Task: estimate the r2SCAN result for a (100)-oriented surface of Ti3P-type Ta$_3$Si (outermost layer Ta, subsurface Si and Ta).
Answer: WF 4.1 eV

Task: estimate the HSE06 result for a (010)-oriented surface of monoclinic C$_{32}$H$_{28}$CaO$_{14}$PbS$_4$ (No. 12) (outermost layer 2 O (out of C$_2$O$_2$), subsurface S (out of C$_2$S), 2 H, 2 C (out of C$_2$S), 2 C, 2 H, 2 C (out of C$_2$O$_2$) and 2 C, from the bulk band edges).
Answer: ionization potential (IP) 8.1 eV

Q: What does r2SCAN with HSE06 band edges give for an O$_{Bi}$ center in half-Heusler ZrCoBi?
A: The number of unpaired electrons in the -2 charge state is 1.

Q: What does r2SCAN+rVV10 with HSE06 band edges give for a Se$_{i}$ center in rock salt calcium selenide?
A: The zero-phonon line for electron capture in charge state +1 is 2.65 eV, the d$_{FC}$ (electron capture, initial charge state +1) is 0.37 eV, the average vibrational quantum for electron capture by a centre of charge +1 is 28 meV, the lower bound on the HR factor for electron capture at charge +1 is 13.3, the classical activation energy for non-radiative electron capture by a centre of charge +1 is 3.54 eV and the emission maximum assuming radiative electron capture by a center of charge +1 is 2.29 eV.

Q: What does r2SCAN with HSE06 band edges give for an Al$_{In}$ center in rhombohedral indium fluoride (No. 167)?
A: The (+/0) CTL above the VBM is 2.00 eV and the (+/0) CTL below the CBM is 4.46 eV.

Q: What does r2SCAN give for the (10-10) surface of SrGaGe (P63/mmc) (ending in 0.5 Sr (out of 2 Sr) over Ga (out of GaGe), Ge (out of GaGe), 1.5 Sr (out of 2 Sr) and GaGe)?
A: The average surface stress (f$_{xx}$ + f$_{yy}$)/2 (positive in tension) is 1.1 N/m.

Task: estimate the r2SCAN with HSE06 band edges result for a V$_{O}$ center in scheelite-type lanthanum arsenate (remark: further charges may be stable).
Answer: (2+/0) CTL above the VBM 2.46 eV and (2+/0) CTL below the CBM 3.81 eV

Task: estimate the r2SCAN result for a (110)-oriented surface of A15 Nb$_3$Si (outermost layer Si, subsurface Nb).
Answer: WF 4.7 eV

Q: What does HSE06 give for a (10$\bar{1}$0)-oriented surface of rhombohedral RhTe$_6$Br$_3$ (No. 167) (outermost layer Br, subsurface Te, Te, Te and RhBr, from the bulk band edges)?
A: The ionization potential (IP) is 6.3 eV.

Task: estimate the r2SCAN result for the random-alloy phase of Pd$_3$Si$_{0.5}$P$_{0.5}$ (No. 62).
Answer: mean first-shell distance R for Pd–Si pairs 2.44 Å and mean first-shell distance R for Pd–P pairs 2.42 Å

Q: What does r2SCAN give for a (100)-oriented surface of monoclinic VMo$_2$S$_4$ (No. 12) (outermost layer a half layer of V, subsurface S)?
A: The Δz of surface V (positive away from the slab center) is -0.31 Å.

Q: What does r2SCAN+rVV10 give for a (101)-oriented surface of monoclinic USb$_2$O$_6$ (No. 12) (outermost layer O (out of SbO$_2$), subsurface O, SbO (out of SbO$_2$) and U)?
A: The average surface stress (f$_{xx}$ + f$_{yy}$)/2 (positive in tension) is 0.2 N/m.

Q: What does HSE06 give for a (10$\bar{1}$2)-oriented surface of 2H-copper indium oxide (outermost layer O, subsurface CuO, from the bulk band edges)?
A: The ionization potential (IP) is 5.7 eV.

Task: estimate the HSE06 result for the (103) surface of Ba3PtS2 (Immm) (ending in Ba3PtS2 over Ba3PtS2, from the bulk band edges).
Answer: ionization potential (IP) 4.5 eV

Task: estimate the r2SCAN result for a (01$\bar{1}$2)-oriented surface of rhombohedral manganese carbodiimide (No. 166) (outermost layer N, subsurface MnC).
Answer: local magnetic moment of the topmost Mn atoms 4.10 Bohr magnetons

Q: What does r2SCAN give for a (10$\bar{1}$1)-oriented surface of rhombohedral Mg$_2$PtZn$_3$ (No. 166) (outermost layer a half layer of Zn, subsurface Mg)?
A: The surface energy σ is 1.3 J/m².

Q: What does r2SCAN give for a (10$\bar{1}$1)-oriented surface of hexagonal MoRu$_7$ (No. 187) (outermost layer 2 Ru, subsurface 2 Ru and 2 Ru)?
A: The WF is 4.6 eV.

Task: estimate the DD-RSH-CAM result for a Hf$_{Al}$ center in monoclinic Al$_7$BN$_8$ (No. 8) (Wyckoff position 4b at (0.34, 0.24, 0.17)).
Answer: zero-phonon line energy E$_{ZPL}$ for capture of a hole by the defect with charge 0 4.36 eV, Franck–Condon shift for hole capture at charge 0 1.11 eV, mean phonon energy ħω for hole capture at q = 0 85 meV, lower bound on the Huang–Rhys factor S for hole capture in charge state 0 13.1, classical barrier height E$_b$ for nonradiative h⁺ capture at q = 0 2.37 eV and luminescence band maximum for radiative capture of a hole by the defect with charge 0 3.24 eV

Q: What does HSE06 give for the C$_{O}$-Cl$_{O}$ complex in monoclinic zirconia (remark: a level of C_O–Cl_O may be missing)?
A: The (4+/3+) CTL above the VBM is 2.60 eV, the (4+/3+) CTL below the CBM is 2.60 eV, the (3+/-) CTL above the VBM is 2.85 eV, the (3+/-) CTL below the CBM is 2.36 eV, the (-/2-) CTL above the VBM is 5.16 eV and the (-/2-) CTL below the CBM is 0.05 eV.

Task: estimate the r2SCAN+rVV10 with HSE06 band edges result for interstitial H in WO2Cl2 (Pmc21) (remark: further charges may be stable).
Answer: number of unpaired electrons in the +1 charge state 0.00 and number of unpaired electrons in the 0 charge state 1

Q: What does r2SCAN give for the (131) surface of Sc2S3 (C2/m) (ending in Sc2S3 over Sc2S3)?
A: The computed forbidden gap width at the crystal surface is 1.31 eV.

Q: What does r2SCAN with HSE06 band edges give for an As$_{i}$ center in orthorhombic hafnium oxide (No. 29) (defect formation energy minimized over growth conditions)?
A: The formation energy ΔE$_f$ with the Fermi level at the center of the bandgap is 7.03 eV.

Q: What does r2SCAN+rVV10 give for monoclinic In(TeO$_3$)Br (No. 14)?
A: The out-of-plane distance between a layer's outermost nuclei is 6.97 Å, the centre-to-centre layer separation in the crystal is 8.34 Å and the d$_{min}$ (interlayer, atom to atom) is 3.60 Å.

Task: estimate the r2SCAN+rVV10 result for trigonal Ce$_2$NiSiI$_2$ (No. 156).
Answer: formation enthalpy -1.2 eV atom⁻¹

Q: What does HSE06 give for monoclinic CuAuBr$_4$ (No. 15)?
A: The computed E$_g$ (monolayer) is 1.12 eV.

Q: What does r2SCAN+U give for a (01$\bar{1}$5)-oriented surface of delafossite silver ferrite (No. 166) (outermost layer a half layer of Ag, subsurface O)?
A: The E − E$_{VBM}$ of occupied surface states is 0.34 eV and the average surface stress (f$_{xx}$ + f$_{yy}$)/2 (positive in tension) is 0.7 N/m.

Task: estimate the r2SCAN+rVV10 result for a (100)-oriented surface of tetragonal Sc$_5$Sb$_4$Te (No. 87) (outermost layer ScSb, subsurface ScSb and ScTe).
Answer: surface energy σ 0.9 J/m²

Task: estimate the r2SCAN+U result for the random-alloy phase of Sr$_{0.5}$Ca$_{0.5}$Ni$_4$O$_8$ (No. 166).
Answer: mean abs. μ$_{spin}$ in Ni spheres 0.43 Bohr magnetons

Task: estimate the r2SCAN with HSE06 band edges result for a Si$_{i}$ center in monoclinic LSO (No. 14).
Answer: zero-phonon line energy E$_{ZPL}$ for capture of a hole by the defect with charge +1 4.19 eV, Franck–Condon shift for hole capture at charge +1 1.05 eV, mean phonon energy ħω for hole capture at q = +1 83 meV, classical barrier height E$_b$ for nonradiative h⁺ capture at q = +1 2.33 eV, luminescence band maximum for radiative capture of a hole by the defect with charge +1 3.13 eV and emission linewidth at 300 K for hole capture by the +1 charge state 0.73 eV

Q: What does r2SCAN with HSE06 band edges give for interstitial Ba in orthorhombic Ba2SiO4 (Pnma) (remark: further charges may be stable)?
A: The (+/0) CTL above the VBM is 5.29 eV and the (+/0) CTL below the CBM is 1.13 eV.

Task: estimate the r2SCAN result for MnP-type ruthenium monophosphide.
Answer: V/N 13 Å³/atom

Task: estimate the HSE06 result for the (10-11) surface of BaTi4(PO4)6 (R-3) (ending in O over O, PO2 and Ti, from the bulk band edges).
Answer: electron affinity (EA) 6.6 eV